Calculated properties

crystal, space group, case, functional, remark, result
ordered In0.5Al0.5As0.625Sb0.375, "Cm, #8", "substitutional sulfur on the arsenic site (S_As) (site 3 of 5), 1 out of 10", hybrid DFT (HSE06), -, theoretical widest gap near the Fermi level 0.521 eV; theoretical gap between filled and empty levels 0.000 eV
Zr3TaSe8, "C2/m, #12", "2D sheet, 1L nanosheet", PET-MAD-S 1.6 (machine-learned potential), doubtful: it includes the strain energy of another functional's geometry, formation energy -1.38 eV/atom
ZrTi4VN6, "P1, #1", "neutral vanadium antisite on the titanium site (site 4 of 4), supercell size: 36 atoms, reference: pure elements", PET-OMat-S (machine-learned potential), -, formation energy 1.38 eV
CdSnSiO5, "C2/c, #15", "neutral silicon antisite on the tin site (Si_Sn), supercell of 48 atoms", DD-RSH-CAM, -, theoretical widest gap near the Fermi level 5.744 eV; theoretical gap between filled and empty levels 5.744 eV
Rh4Pd, "Immm, #71", -, HSEsol, -, theoretical band gap 0.00 eV
Sr2GeO4, "P21/c, #14", -, DFT (PBEsol), -, formation energy -2.59 eV/atom
Sc4FeZn3, "P4/mmm, #123", -, MACE-MPA-0 (machine-learned potential), -, volume 17.8 Å³/atom
Sc4NiCu3, "P4/mmm, #123", "(110) facet, d_slab = 9.0 Å", HISS, -, theoretical band gap 0.00 eV